Computed values

## NbAsP (space group C2/m), (100) surface, 16.1 Å film
r²SCAN results
remark: doubtful: it includes the strain energy of another functional's geometry
surface energy: 1.6 J m⁻²

## AgCuAl3 (space group P3m1), (11-20) surface, 8.4 Å film
GGA-PBE results
remark: doubtful: it includes the strain energy of another functional's geometry
surface energy: 0.9 J m⁻²

## InAl2P3 (space group Cmc21), (100) surface, 17.9 Å film
GGA-PBE results
surface energy: 0.8 J m⁻²

## BiRb3 (space group No. 194), (0001)-oriented surface, 17.4 Å thick layer
PET-OMat-S (machine-learned potential) results
surface energy: 0.1 J m⁻²

## Fe3Mo (space group No. 194), (0001)-oriented surface, 8.1 Å thick layer
CHGNet 0.3.0 (machine-learned potential) results
surface energy: 1.5 J m⁻²

## Al3NbTi2 (space group No. 164), (10-10)-oriented surface, 15.6 Å thick layer
LDA (VWN) results
remark: doubtful: it includes the strain energy of another functional's geometry
surface energy: 2.2 J m⁻²

## Ga2AlSb3 (space group Imm2), (010) surface, 6.5 Å film
GGA-PBEsol results
surface energy: 0.6 J m⁻²

## AgCoAl (space group I4mm), (100) surface, 7.2 Å film
GGA-PBEsol results
surface energy: 2.1 J m⁻²

## ordered Ge0.5Si0.5O2 (space group No. 14), (001)-oriented surface, 9.4 Å thick layer
PBE+D3(BJ) results
remark: doubtful: it includes the strain energy of another functional's geometry
surface energy: 2.1 J m⁻²

## ordered SnS0.5Te0.5 (space group No. 166), (11-20)-oriented surface, 4.3 Å thick layer
GGA-PBEsol results
surface energy: 0.2 J m⁻²

## Pb2SnSe3 (space group P-3m1), (11-20) surface, 6.4 Å film
GGA-PBEsol results
surface energy: 0.6 J m⁻²

## GeSiTi (space group No. 15), (001)-oriented surface, 6.5 Å thick layer
MACE-MPA-0 (machine-learned potential) results
surface energy: 1.5 J m⁻²

## 2H-BaMnO3 (space group No. 194), (11-20)-oriented surface, 8.6 Å thick layer
MACE-MPA-0 (machine-learned potential) results
remark: not the ground state
surface energy: 0.9 J m⁻²

## Al6As3SbP2 (space group Cm), (010) surface, 6.0 Å film
GGA-PBEsol results
surface energy: 0.9 J m⁻²

## orthorhombic NiGe (space group Pnma), (100) surface, 8.0 Å film
GGA-PBE results
surface energy: 1.8 J m⁻²

## ordered Hg0.5Zn0.5S (space group No. 156), (11-20)-oriented surface, 3.9 Å thick layer
GGA-PBEsol results
surface energy: 0.2 J m⁻²

## MgFeF4 (space group Cmmm), (100) surface, 10.0 Å film
PBE+U results
remark: doubtful: it includes the strain energy of another functional's geometry
surface energy: 1.2 J m⁻²

## Hf5N6Zr (space group No. 12), (100)-oriented surface, 14.5 Å thick layer
PET-OMAD-S (machine-learned potential) results
surface energy: 2.8 J m⁻²

## FeH6Sr2 (space group No. 225), (111)-oriented surface, 8.6 Å thick layer
SevenNet-l3i5 (machine-learned potential) results
surface energy: 0.2 J m⁻²

## NbTaC2 (space group P4/mmm), (110) surface, 4.5 Å film
PET-MAD-S 1.6 (machine-learned potential) results
surface energy: 1.8 J m⁻²

## Al2BP3 (space group No. 119), (100)-oriented surface, 7.2 Å thick layer
PET-OMAD-S (machine-learned potential) results
surface energy: 1.0 J m⁻²

## NaCl-type INa, (110)-oriented surface, 6.8 Å thick layer
GGA-PBE results
remark: doubtful: it includes the strain energy of another functional's geometry
surface energy: 0.2 J m⁻²

## AgBiS2 (space group No. 166), (11-20)-oriented surface, 8.0 Å thick layer
r2SCAN+rVV10 results
remark: doubtful: it includes the strain energy of another functional's geometry
surface energy: 0.7 J m⁻²

## MgZn3O4 (space group P3m1), (11-20) surface, 8.2 Å film
PET-MAD-S 1.6 (machine-learned potential) results
surface energy: 1.3 J m⁻²

## half-Heusler YAuSn (space group F-43m), (110) surface, 4.7 Å film
PET-OMAD-S (machine-learned potential) results
surface energy: 1.2 J m⁻²

## CNNbZr (space group No. 156), (11-20)-oriented surface, 7.8 Å thick layer
PET-OMAD-S (machine-learned potential) results
surface energy: 3.0 J m⁻²

## Ba2BiIn (space group No. 38), (010)-oriented surface, 8.0 Å thick layer
GGA-PBE results
surface energy: 0.6 J m⁻²

## Cd2SeTe (space group P3m1), (11-20) surface, 8.9 Å film
LDA results
surface energy: 0.3 J m⁻²

## BFe2 (space group No. 140), (101)-oriented surface, 7.9 Å thick layer
LDA results
surface energy: 3.5 J m⁻²

## IrPtSi2 (space group P21/m), (001) surface, 6.0 Å film
SevenNet-0 (machine-learned potential) results
surface energy: 0.8 J m⁻²

## CdMgO3Zn (space group No. 8), (010)-oriented surface, 8.3 Å thick layer
GGA-PBEsol results
surface energy: 1.0 J m⁻²

## Ge4NiRu (space group No. 166), (11-20)-oriented surface, 4.1 Å thick layer
r²SCAN results
remark: doubtful: it includes the strain energy of another functional's geometry
surface energy: 1.0 J m⁻²